With optPBE-vdW, we obtain for TiTa2W3 (P4/mmm) a density of states within about 0.2 eV of the Fermi level of 1.095 states/eV per atom.
With AM05, we obtain for CdLa2SiO6 (R-3) a formation energy of -2.77 eV/atom.
With r2SCAN meta-GGA, we obtain for CsIn3Br4 (Cmmm) (in the TlIn3Br4 lattice) (remark: without LO-TO splitting) a highest zone-center phonon frequency of 109 cm-1.
Calculations on ordered Cd0.6Zn0.4Te (R3m) ([11-20] axis strained uniaxially by +3%) with HSE06 hybrid DFT yield a lowest optical phonon at the zone centre (negative if imaginary) of 23.48 cm⁻¹.
With MVS, we obtain for CaTlSbBr6 (P312) (remark: doubtful) a mean electron effective mass of 1.24 m_e.
With optPBE-vdW, we obtain for KHBr2 (R-3m) a mean electron effective mass of 0.42 m_e.
Calculations on AlInGa2O6 (Cm) with SevenNet-l3i5+D3(BJ) (machine-learned potential) yield a formation energy of -2.03 eV/atom.
Calculations on ordered BaGa0.5Al0.5 (R3m) with r²SCAN-L (remark: doubtful: it includes the strain energy of another functional's geometry) yield a formation energy of -0.38 eV/atom.
Calculations on Cd2C (Fm-3m) with DFT (PBEsol) yield a volume of 16.1 Å³/atom.
Calculations on ordered Si0.5Sn0.5 (P-6m2) (under 0.5 GPa pressure) with HSE06 hybrid DFT yield a volume of 26.8 Å³/atom.
With r²SCAN+D3(BJ)-ATM, we obtain for Sb4O2S2TeSe (Cm) a volume of 24.1 Å³/atom.
Calculations on MnAl4 (Im-3m) (in the MnGa4 lattice) with DFT (PBEsol) yield a density of states within about 0.4 eV of the Fermi level of 0.561 states/eV per atom, a highest zone-centre vibration of the computed cell of 463.6 cm⁻¹ and a largest spin moment on one atom of 0.770 μB.
Calculations on LuIn4GaN6 (C2/m) with HSE06 hybrid DFT yield a formation energy of -0.10 eV/atom.
With r²SCAN+rVV10, we obtain for Mg4STe2Se (Pm) a mean electron effective mass of 0.24 m_e.
With DFT (PBEsol), we obtain for BeCdSe2 (I-42d) a formation energy of -0.66 eV/atom.
With r2SCAN meta-GGA, we obtain for ordered NbNiSi0.75Ge0.25 (I4mm) a density of 7.726 g/cm³, a mean distance to the nearest neighbour of 2.419 Å, a lattice constant a of 5.046 Å, a lattice constant c of 12.89 Å, a mean distance from Si to its 4 nearest neighbours of 2.299 Å and a mean distance from Ge to its 4 nearest neighbours of 2.358 Å.